ZrRhPdAg in Pmmm by r2SCAN => power reflection coefficient at 589 nm 61.94 %, real part of the complex refractive index at 589 nm 5.821, extinction coefficient at 589 nm 3.827, real part of the complex refractive index at 193 nm 1.131, extinction coefficient at 193 nm 1.997
Sr<sub>2</sub>MnZnO<sub>2</sub>Se<sub>2</sub> in P3m1 by PBEsol => power reflection coefficient at 589 nm 20.31 %, real part of the complex refractive index at 589 nm 2.637, extinction coefficient at 589 nm 0.094, real part of the complex refractive index at 193 nm 2.250, extinction coefficient at 193 nm 1.487
HfZrRh<sub>2</sub>Pd<sub>2</sub>Ag<sub>2</sub> in Pmmm, 2 + 2 superlattice by r2SCAN => power reflection coefficient at 589 nm 59.94 %, real part of the complex refractive index at 589 nm 5.636, extinction coefficient at 589 nm 3.498, real part of the complex refractive index at 193 nm 1.153, extinction coefficient at 193 nm 2.001
Fe<sub>2</sub>CoGe in F-43m by r2SCAN (remark: doubtful: two programs disagree under PBEsol) => power reflection coefficient at 589 nm 59.38 %, extinction coefficient at 589 nm 3.730
NiSnSb<sub>2</sub> in P3m1 by r2SCAN => power reflection coefficient at 589 nm 52.30 %, real part of the complex refractive index at 589 nm 2.796, extinction coefficient at 589 nm 3.006, real part of the complex refractive index at 193 nm 0.980, extinction coefficient at 193 nm 1.974